Calculated properties

RP-structured Sr₅Ti₄O₁₃, (001) film at -0.5% biaxial strain, space group Ccce, the ideal Ruddlesden-Popper cell's axes a ≤ b, single domain at 0 K and fixed strain by DFT (PBEsol) (remark: the same calculation in r2SCAN+rVV10 missed its lab check) → smallest principal static dielectric constant εs,min 55.8, intermediate principal component of the diagonalized static dielectric tensor 400, largest principal static dielectric constant 482
rutile TiO2 with 1 Be for Ti and 2 interstitial H in 16 formula units, lowest arrangement found, stress-free, space group P1, the ideal rutile cell's axes a ≤ b, single domain at 0 K and fixed strain by r2SCAN+rVV10 with PBEsol's Born charges and ε∞ (remark: this method missed its lab check; the rutile cell is partly reconstructed; the rutile cell can't hold a distortion that may lower it; the cell is polar, so this may be a frozen ferroelectric's response; undoped rutile TiO2 comes out much too soft) → smallest principal static dielectric constant εs,min 89.1, intermediate principal component of the diagonalized static dielectric tensor 99.5, largest principal static dielectric constant 197
Al-doped rutile TiO₂ with 1 Al replacing Ti and 1 interstitial H per 8 formula units, (001) film, 0% biaxial misfit strain, most stable of the configurations tested, P1 phase, ideal rutile frame with a ≤ b, mechanically clamped single domain at 0 K by r2SCAN+rVV10 with PBEsol's Born charges and ε∞ (remark: this method missed its lab check; undoped rutile TiO2 comes out much too soft) → smallest principal static dielectric constant εs,min 71.2, intermediate principal component of the diagonalized static dielectric tensor 88.7, largest principal static dielectric constant 131
TiO₂ (anatase, 8 f.u.) with Ti partially replaced by 1 In and 1 Ta, lowest-energy config. found, stress = 0, SG P2, ideal anatase axes, a ≤ b, single domain, const. strain, T = 0 K by DFT (PBEsol) (remark: the same calculation in r2SCAN+rVV10 missed its lab check; a very soft mode makes the permittivity uncertain along one axis; functionals disagree over twofold along one direction; functionals disagree on whether it's polar; the cell is polar, so this may be a frozen ferroelectric's response; its symmetry isn't settled) → smallest principal static dielectric constant εs,min 21.5, intermediate principal component of the diagonalized static dielectric tensor 211, largest principal static dielectric constant 258
SrSnO₃ perovskite, single-domain P21/m film, (001) orientation, biaxial strain of -1%, a ≤ b in pseudocubic notation, fixed cell at 0 K by DFT (PBEsol) (remark: not checked against measurements) → smallest principal static dielectric constant εs,min 15.0, intermediate principal component of the diagonalized static dielectric tensor 16.8, largest principal static dielectric constant 17.8
Al-doped rutile TiO₂ with 2 Al replacing Ti and 1 O vacancy per 16 formula units, MoO₂-clamped (110) epitaxial film, most stable arrangement identified, space group C2, ideal rutile axis convention with a ≤ b, fixed-strain monodomain values at 0 K by r2SCAN+rVV10 with PBEsol's Born charges and ε∞ (remark: this method missed its lab check; the rutile cell can't hold a distortion that may lower it; functionals disagree on whether it's polar; for one orientation of the dopants; undoped rutile TiO2 comes out much too soft) → smallest principal static dielectric constant εs,min 53.2, intermediate principal component of the diagonalized static dielectric tensor 254, largest principal static dielectric constant 850
SrTiO₃ (perovskite, 8 f.u. cell, 1 La in place of Sr, 1 Ga in place of Ti), single stress-free SQS, space group P1, pseudocubic axes a ≤ b ≤ c, single-domain response at 0 K and constant strain by r2SCAN+rVV10 with PBEsol's Born charges and ε∞ (remark: this method missed its lab check; a very soft mode makes the permittivity uncertain along one axis; functionals disagree on how polar it is; the cell is polar, so this may be a frozen ferroelectric's response; its symmetry isn't settled; omits the quantum motion that keeps real SrTiO3 non-polar) → smallest principal static dielectric constant εs,min 243, intermediate principal component of the diagonalized static dielectric tensor 293, largest principal static dielectric constant 494
anatase (TiO₂)_8 containing 1 substitutional Sn at Ti positions, (001) film at +2% biaxial strain, space group P2, the ideal anatase cell's axes a ≤ b, single domain at 0 K and fixed strain by DFT (PBEsol) (remark: the same calculation in r2SCAN+rVV10 missed its lab check; functionals disagree on whether it's polar; the cell is polar, so this may be a frozen ferroelectric's response) → smallest principal static dielectric constant εs,min 26.7, intermediate principal component of the diagonalized static dielectric tensor 117, largest principal static dielectric constant 129
perovskite SrHfO₃ supercell of 8 formula units with 1 Hf replaced by Mg and another 2 by Nb, lowest arrangement found, stress-free, space group P-1, pseudocubic axes a ≤ b ≤ c, single domain at 0 K and fixed strain by DFT-LDA (remark: the same calculation in r2SCAN+rVV10 missed its lab check) → smallest principal static dielectric constant εs,min 29.8, intermediate principal component of the diagonalized static dielectric tensor 32.3, largest principal static dielectric constant 40.4
perovskite SrTiO₃ with 4 Sr replaced by Ba in a supercell of 8 formula units, one quasi-random cell, (111) film at +2% biaxial strain, space group Cc, pseudocubic axes a ≤ b ≤ c, single domain at 0 K and fixed strain by r2SCAN+rVV10 with PBEsol's Born charges and ε∞ (remark: this method missed its lab check; for one orientation of the dopants; the cell is polar, so this may be a frozen ferroelectric's response; omits the quantum motion that keeps real SrTiO3 non-polar) → smallest principal static dielectric constant εs,min 32.8, intermediate principal component of the diagonalized static dielectric tensor 56.7, largest principal static dielectric constant 80.2
RP-structured Sr₄Ti₃O₁₀, (001) film at +3% biaxial strain, space group Aea2, the ideal Ruddlesden-Popper cell's axes a ≤ b, single domain at 0 K and fixed strain by DFT (PBEsol) (remark: the same calculation in r2SCAN+rVV10 missed its lab check; the Ruddlesden-Popper cell can't hold tilts that may lower it; the cell is polar, so this may be a frozen ferroelectric's response) → smallest principal static dielectric constant εs,min 27.0, intermediate principal component of the diagonalized static dielectric tensor 38.3, largest principal static dielectric constant 60.8
SrZrO₃ perovskite, orthorhombic Pnma, pseudocubic axes a ≤ b ≤ c, single domain at 0 K, cell clamped at its zero-stress geometry by r2SCAN+rVV10 with PBEsol's Born charges and ε∞ → smallest principal static dielectric constant εs,min 31.8, intermediate principal component of the diagonalized static dielectric tensor 35.5, largest principal static dielectric constant 35.8